First-principles data

Within HSE06 on r²SCAN geometries, a Ga atom (bonded to 4 O; 3.40 Å from the defect) at interstitial H (charge +1; as a hydroxyl; nearest metals Ga at 2.5 Å, Zn at 2.5 Å, Ga at 2.7 Å, Ga at 3.4 Å and In at 3.4 Å) in a-InGaZnO4 (cooling rate 270 K/ps) (remark: such values missed their lab check; a learned potential made the glass) is found to have a ⁷¹Ga quadrupolar coupling constant C_Q of -20.5 MHz.